First-principles data

silanol-terminated SiO₂ (α-cristobalite, (101) face) with 4.9 single ≡Si–OH sites per nm², C atom (in C3H8ClOSi; bonded to 3 H and C) of the adsorbed product of the step O-Si(nPr)Cl2* + H2O → O-Si(nPr)Cl(OH)* + HCl (earlier: Si(nPr)Cl3 binds at O-H and loses Cl as HCl), θ = 0.61 nm⁻² / r²SCAN ΔSCF on r²SCAN+rVV10 geometries (remark: its lab check passed, but had no case like this; the product may have lower forms) / core-level C 1s binding energy (from the vacuum level of the adsorbate-free surface, calibrated to one measured line): 289.95 eV
pristine molybdenum (110) substrate, C atom (in C10H9ClHf; bonded to H, 2 C and Hf, and to Mo of the surface; one of 2 alike) of reacted HfCp2Cl2 (split into C10H9ClHf (on Mo), H (on Mo) and Cl (on Mo)), θ = 0.89 nm⁻² / RPBE ΔSCF on r²SCAN+rVV10 geometries (remark: its lab check passed, but had no case like this; other products may be lower) / core-level C 1s binding energy (from the Fermi level, calibrated to one measured line): 284.38 eV
hydroxylated m-HfO₂(1̄11) slab with 2.3 singly coordinated and 2.3 bridge-bonded OH groups per nm² of surface, C atom (bonded to H, 2 C and Hf; one of 8 alike) of intact adsorbed Hf(MeCp)2Me(OMe), θ = 0.76 nm⁻² / r²SCAN ΔSCF on r²SCAN+rVV10 geometries (remark: its lab check passed, but had no case like this) / core-level C 1s binding energy (from the vacuum level of the adsorbate-free surface, calibrated to one measured line): 289.55 eV
bare Si(100), with buckled dimers (p(2×2)), C atom (bonded to H, O and 2 C) of intact adsorbed AlMe2(OiPr), coverage 0.85 per nm² / PBEsol ΔSCF on r²SCAN+rVV10 geometries (remark: its lab check passed, but had no case like this; at best metastable, as a reacted form is lower; less sure, as electrons probably drifted into a level that the hole pulls down) / core-level C 1s binding energy (from the vacuum level of the adsorbate-free surface, calibrated to one measured line): 291.75 eV
Ru(0001), with a quarter layer of O in hcp hollows (2×2), C atom (bonded to H and 2 C; one of 3 alike) of intact adsorbed MgCp2, coverage 0.99 per nm² / RPBE ΔSCF on r²SCAN+rVV10 geometries (remark: its lab check passed, but had no case like this; partly dissociated, with a bond stretched by over 18%) / core-level C 1s binding energy (from the Fermi level, calibrated to one measured line): 283.71 eV